We ran r2SCAN, calibrated on Al₂Fe₂Ba₂H₁₃ [P1, triclinic] (element: Fe) and found that its isomer shift of ⁵⁷Fe is 0.13 mm/s.
When Fe₂MnSiN₄ [Pmn2₁, orthorhombic] (element: Fe) is calculated with r2SCAN, calibrated, the isomer shift of ⁵⁷Fe is 0.18 mm/s.
When γ-iron orthosilicate (element: Fe) is calculated with r2SCAN, calibrated, the isomer shift of ⁵⁷Fe is 1.07 mm/s.